| Formula | Space group | System | Theory | Remark | Surface energy σ [J/m²] |
|---|---|---|---|---|---|
| (110)-oriented ZrPt5Zn4 surface | No. 123 | 6.1 Å film | r²SCAN | - | 1.6 |
| (110)-oriented ZrRhAu surface | No. 107 | 12.1 Å film | PET-OMAD-S (machine-learned potential) | - | 1.4 |
| SrPd2In | P63/mmc | (10-10) surface, 4.0 Å film | GGA-PBEsol | - | 1.2 |
| (100)-oriented MgTiO3 surface | No. 2 | 5.0 Å film | r²SCAN | - | 0.8 |
| Nb3Al2C | P4132 | (001) surface, 7.1 Å film | r²SCAN | - | 2.7 |
| Ni6GeTe2 | I4mm | (100) surface, 3.7 Å film | HSEsol | doubtful: it includes the strain energy of another functional's geometry | 1.4 |
| (110)-oriented TiAuZn2 surface | No. 216 | 11.0 Å film | BEEF-vdW | doubtful: it includes the strain energy of another functional's geometry | 1.1 |
| (100)-oriented Sc5GeTe4 surface | No. 87 | 9.1 Å film | r2SCAN+D3(BJ)-ATM+SOC | doubtful: it includes the strain energy of another functional's geometry | 1.0 |
| (110)-oriented HfV2P surface | No. 63 | 12.6 Å film | GGA-PBEsol | - | 2.9 |
| (001)-oriented CoPt5Ni6 surface | No. 71 | 11.2 Å film | PET-OMat-S (machine-learned potential) | - | 2.0 |
| (101)-oriented Ca3MgAg2 surface | No. 123 | 10.4 Å film | r²SCAN | - | 0.8 |
| (10-10)-oriented SrIn5 surface | No. 191 | 9.0 Å film | TM | doubtful: it includes the strain energy of another functional's geometry | 0.7 |
| (110)-oriented Mg3ZrAu2 surface | No. 26 | 12.1 Å film | HISS | doubtful: it includes the strain energy of another functional's geometry | 1.3 |
| CsF2 | I4/mmm | (001) surface, 14.2 Å film | vdW-DF3-opt1 | doubtful: it includes the strain energy of another functional's geometry | 0.2 |
| (001)-oriented FePTe surface | No. 14 | 5.5 Å film | LDA | doubtful: it includes the strain energy of another functional's geometry | 1.1 |
| (110)-oriented AgAl3 surface | No. 129 | 6.1 Å film | HSE06 | doubtful: it includes the strain energy of another functional's geometry | 1.0 |